Simulation summary

Formula & Case & Functional & Remark & Reaction energy with the products still adsorbed, referenced to the separated reactants [eV] \\
\hline
OH-terminated amorphous HfO$_2$ (6.7 OH nm⁻²) & reaction InCp → In* + C5H5* (InCp = (cyclopentadienyl)indium), 1.19 nm² cell & HSE06-D3(BJ)//r2SCAN+rVV10 & not checked against measurements; one patch of a glass that a learned potential made & -0.54 \\